Calculations on Li₂GeSe₃ in Imm2, no. 44 ((001) plane strained biaxially by +2%) with PBEsol yield a calculated band gap of 0.59 eV.

With r2SCAN+D4, we obtain for SbP3 in R3 a calculated band gap of 1.00 eV.

Calculations on B19 MoRh (+4.5% shear deformation between [100] and [001]) with MS-PBEl yield a calculated band gap of 0.00 eV. In the lab, unstrained MoRh (phase not stated) shows a band gap of 0 eV (a metal, no gap).

With GW (G0W0 from HSE06), we obtain for B-divanadium pentoxide in C2/c, no. 15 (+1.5% shear deformation between [001] and [010]) a calculated band gap of 2.83 eV. Measurements on unstrained V2O5 (Pmmn) find a band gap of 2.2 eV (indirect).

Calculations on Zn₂Ga₂Sn₂Sb₅P in C2, no. 5 with HSE06 (remark: doubtful) yield a calculated band gap of 0.33 eV.

With DD-r2SCANH, we obtain for CsRb₂KH₄ in P4/mmm, no. 123 a calculated band gap of 4.77 eV.

With HSE12s+SOC, we obtain for Sb₂AsS₂ in C2/m, no. 12 (at 3 GPa) a calculated band gap of 0.29 eV.

With LAK, we obtain for Hf₂NbTiN₄ in Pmm2, no. 25 a calculated band gap of 0.00 eV.